Simulation summary

Calculations on RhCuAl4 (space group P4/mmm) with PET-OMAD-S (machine-learned potential) yield a lowest zone-center optical phonon frequency (negative if imaginary) of 101.3 1/cm. Calculations on trigonal CoCuSn₂ intermetallic (space group P-3m1, trigonal) (-2.4% biaxial strain in the (11-20) plane, other dimensions held) with PBEsol yield a DOS near E_F (about ±0.2 eV) of 0.581 states/eV per atom, a Fermi velocity averaged over the Fermi surface of 5.869 10⁵ m/s and a strain energy E_s of 18.48 meV per atom.